* dissociation of adsorbed Al(CH3)ClI into adsorbed Al(CH3)Cl and an adsorbed I atom on Al-terminated γ-TiAl(110): rev-vdW-DF2 Al-I bond length in the transition state (breaking bond) 3.13 Å, magnitude of the imaginary vibrational wavenumber at the saddle point, slab kept rigid 21 1/cm, Bader charge on the adsorbate in the transition state (net) -1.11 e, change in forward activation energy on including zero-point energy 0.00 eV
* reaction Al(dmap)I2* → Al(dmap)I* + I* on Al-terminated θ-CuAl2(001), dmap: 1-dimethylamino-2-propoxide: rev-vdW-DF2 Al-I bond length in the transition state (breaking bond) 3.68 Å, magnitude of the imaginary vibrational wavenumber at the saddle point, slab kept rigid 13 1/cm, Bader charge on the adsorbate in the transition state (net) -1.22 e, change in forward activation energy on including zero-point energy 0.00 eV